DFT-r2SCAN run on N DB with two Si back bonds and one Ga back bond near the Si3N4/GaN interfaces on the polar faces, 1.5 Å into the amorphous Si3N4 from interface 1, the Ga face, (0001), of GaN against Si3N4, total charge 0, reaction: N• + H2 → N-H + H (remark: one path at one site in one model; the released atom ends up bonded, not free; not checked against measurements) finished: activation energy for the reverse reaction, E_a,r = 1.84 eV
HISS run on O-vacancy defect near the interface of an amorphous ZrO2 film on amorphous Al2O3, 1.9 Å into the amorphous Al2O3 from interface 1, total charge +1, reaction: H in the O vacancy → the vacancy + H on a nearby anion (remark: one path at one site in one model; the products have a lower arrangement; not checked against measurements) finished: activation energy for the reverse reaction, E_a,r = 1.32 eV
DFT-HSE06 run on O-vacancy defect near the interface of an amorphous Al2O3 film on amorphous InGa3Zn2O8, 5.1 Å into the amorphous Al2O3 from interface 2, total charge 0, reaction: the O vacancy + H2 → 2 H on its cations (remark: one path at one site in one model; not checked against measurements) finished: activation energy for the reverse reaction, E_a,r = 1.82 eV
DFT-r2SCAN run on a regular O atom near the interface of amorphous Al2O3 on amorphous InGaZnO4, 1.2 Å into the amorphous Al2O3 from interface 1, total charge +1, reaction: O-H → H on another O, sought towards the channel's middle (remark: one path at one site in one model; the products have a lower arrangement; not checked against measurements) finished: activation energy for the reverse reaction, E_a,r = 1.00 eV, reaction energy = -0.73 eV
DFT-r2SCAN run on Si dangling bond backed by two C and one N near the nitrided SiO₂/4H-SiC(112̄0) interface, 0.6 Å into the 4H-SiC from interface 1, total charge 0, reaction: Si• + H2O → Si-OH + H (remark: one path at one site in one model; an end point may not be fully relaxed; more than one step, with one saddle converged; the path dips below its end; not checked against measurements) finished: activation energy for the reverse reaction, E_a,r = 0.87 eV
DFT-r2SCAN run on O vacancy near the amorphous Al2O3/β-Ga2O3(-201) interface, 1.1 Å into the amorphous Al2O3 from interface 1, total charge +2, reaction: H in the O vacancy + H on a nearby anion → the vacancy + H2 (remark: one path at one site in one model; the products have a lower arrangement; not checked against measurements) finished: activation energy for the reverse reaction, E_a,r = 0.13 eV
rev-vdW-DF2//r²SCAN+rVV10 run on SiO2(101) surface in the α-cristobalite phase with a silanol number of 4.9 OH/nm² (single silanols), etch step (*O)3Sn(OH) + HCl(g) → (*O)3SnCl + H2O(g) (HCl replacing OH; Sn in place of the reacting Si atom), 1.63 nm² cell (remark: r2SCAN+rVV10 missed its lab check on barriers; a higher saddle may lie on the way; the saddle covers only a later part of the step; the saddle covers only part of the step) finished: activation energy of the reverse reaction starting from the adsorbed products = 0.21 eV
RPBE//r²SCAN+rVV10 run on otherwise H-covered Si(001)-2×1, reaction SiH2CH3* + H* → SiH2* + CH4(g) (elimination from an adsorbed fragment; the group's CH3 leaves with the other site's H) at neighbouring atoms of two dimers in one row (Si-SiH2CH3 and Si-H), 2.36 nm² cell (remark: not checked against measurements; the path's product lies well above the lowest) finished: reverse reaction barrier relative to the adsorbed product state = 0.69 eV
RPBE run on O-vacancy defect near the interface of an amorphous SiO2 film on amorphous InGaZnO4, 3.1 Å into the amorphous InGaZnO4 from interface 2, total charge 0, reaction: the O vacancy + H2 → 2 H on its cations (remark: one path at one site in one model; an end point may not be fully relaxed; more than one step, with one saddle converged; the path dips below its end; not checked against measurements) finished: activation energy for the reverse reaction, E_a,r = 0.84 eV
RPBE//r²SCAN+rVV10 run on bare MgO(100) slab, etch step PF3(g) → F (on 2 Mg) + PF2 (on 2 Mg and 1 O) (PF3 breaking its P-F bond), 1.41 nm² cell (remark: not checked against measurements; the path starts from an adduct; the product is barely a minimum; the saddle covers only a later part of the step; the saddle covers only part of the step; the saddle may be that of another motion) finished: ΔE‡_rev = 0.01 eV
r²SCAN+rVV10 run on SiO2 on Si(001) (model 2), Si dangling bond (backed by three Si, a centre of the Pb family) near the interface, 1.2 Å into the Si from interface 2, total charge 0, reaction: Si-H + HF → Si-F + H2 (remark: one path at one site in one model; the products have a lower arrangement; not checked against measurements) finished: activation energy for the reverse reaction, E_a,r = 1.85 eV, reaction energy = -0.28 eV
HISS run on host O atom near the interface of a-HfO2 on a-In3GaZn2O8, 3.9 Å into the amorphous In3GaZn2O8 from interface 2, total charge +1, reaction: O-H → H on another O, sought towards the channel's middle (remark: one path at one site in one model; the products have a lower arrangement; not checked against measurements) finished: activation energy for the reverse reaction, E_a,r = 1.17 eV, reaction energy = -0.89 eV
DFT-HSE06 run on Si dangling bond back-bonded to three O atoms near the interface of SiO2 on Si0.75Ge0.25(001) strained to Si, 3.6 Å into the amorphous SiO2 from interface 2, total charge 0, reaction: Si-F + H2O → Si-OH + HF (remark: one path at one site in one model; the products have a lower arrangement; not checked against measurements) finished: activation energy for the reverse reaction, E_a,r = 0.63 eV, reaction energy = 0.67 eV
RPBE run on Si4O5N2 on a Si(001) substrate, Si dangling bond (backed by three Si, a centre of the Pb family) near the interface, 0.9 Å into the Si from interface 1, total charge 0, reaction: Si• + H2 → Si-H + H (remark: one path at one site in one model; the released atom ends up bonded, not free; the same calculation in HSE06 missed its lab check) finished: activation energy for the reverse reaction, E_a,r = 0.27 eV
DFT-r2SCAN run on a Si dangling bond (backed by two Si and one O) near the interface of Al2O3 on Si(001), 0.6 Å into the Si from interface 1, the upper (001) face of Si against Al2O3, total charge 0, reaction: Si• + H2O → Si-OH + H (remark: one path at one site in one model; the released atom ends up bonded, not free; an end point may not be fully relaxed; more than one step, with one saddle converged; not checked against measurements) finished: activation energy for the reverse reaction, E_a,r = 0.76 eV
HSE06-D3(BJ)//r²SCAN+rVV10 run on bare amorphous HfO2 surface, etch step *HfBr2 + HBr(g) → *HfBr2-Br + H (on 1 O) (HBr splitting its H-Br bond; once the site has reacted with 2 HBr), 1.19 nm² cell (remark: not checked against measurements; a barrierless path may exist; a higher saddle may lie on the way; one patch of a glass that a learned potential made; other bonds change too; the product isn't quite the equation's) finished: backward reaction barrier = 1.49 eV